{"compound": "O-covered Ir(111) (0.25 ML, fcc sites, 2×2)", "system": "Ir atom (bonded to 5 C, and to O and 3 Ir of the surface) of intact adsorbed (1,3-cyclohexadiene)(methylcyclopentadienyl)iridium, areal coverage of 0.98 per square nanometer", "method": "RPBE ΔSCF on r2SCAN+rVV10 geometries", "remark": "its lab check passed, but had no case like this; partly dissociated, with a bond stretched by over 18%; a bond of the surface opens; less sure for a transition metal in a compound", "core-level Ir 4f7/2 binding energy (from the Fermi level, calibrated to one measured line) [eV]": 61.11, "core-level Ir 4f7/2 binding-energy shift (relative to the substrate's own line) [eV]": 0.30}